1. cubic GaAs, substitutional osmium on the gallium site (OsGa), charge +1, atom: Ga with 4 As at 2.44 to 2.50 Å, 4.0 Å from the defect: r2SCAN ground-state Bader charge of Ga 0.65 e, Ga Bader charge variation ΔQ with respect to the perfect lattice -0.02 e
2. the reaction Rh(CH3C(O)CHC(CH2)O)(acac)2* → Rh(acac)2* + CH3C(O)CHC(CH2)O* on Rh(111) precovered with 23.5 B per nm², 1.57 nm² cell, acac: acetylacetonate: rev-vdW-DF2 (remark: this method puts whole depositions too far uphill; the surface itself rearranges; the layer rearranges into a lower form than its reference; the layer rearranges into a higher form than its reference, and a lower one may exist; the layer has a lower arrangement that the search missed; the search may have missed a lower arrangement of the layer) ΔE$_r$ (each adsorbed species calculated separately) -3.13 eV
3. fluorite CaF$_2$, substitutional lanthanum on the calcium site (LaCa), spin magnetic moments of 1 and 0 μB in charge states 0 and -1, respectively, metastable in charge state -1: r2SCAN (remark: one charge would lose its carrier to a band; from an extrapolated curve; such barriers missed their lab check, and real ones can be far lower) Marcus barrier for conduction-band electron capture by the 0 charge state 0.41 eV
4. low-cristobalite SiO$_2$(101) carrying 4.9 single silanol (≡Si–OH) sites per nm², etch step H(g) → H (on the site's own Si), with the surface's Si-C parted (the first reaction of H• near the Si-O back bond of (*CH2)2(*O)SiF; CH2 in place of two of the site's O neighbours), 1.63 nm² surface cell: transition-state theory on HSE06-D3(BJ)//r²SCAN+rVV10 (remark: this method missed its lab check on barriers; another bond may react more easily; semilocal DFT tends to lower or remove radicals' barriers) log₁₀ of the barrier-crossing rate (s⁻¹ per free site) from the gas phase at 25 °C and 1 Torr -9.1, log₁₀ of the barrier-crossing rate (s⁻¹ per free site) from the gas phase at 250 °C and 1 Torr -3.1, log₁₀ of the barrier-crossing rate (s⁻¹ per free site) from the gas phase at 600 °C and 1 Torr 0.0